Computed values

formula & space group & system & functional & result \\
\hline
LaBiAl$_2$O$_6$ & R3, rhombohedral & (0001)-plane biaxial strain: +1% & PBEsol & static dielectric constant κ 50.3 \\
Cu$_4$TiS$_4$ & I-42m, tetragonal & - & r2SCAN & lattice constant a 5.414 Å; c 10.55 Å; crystallographic density D$_x$ 4.622 g/cc; average nearest-neighbour interatomic distance 2.302 Å \\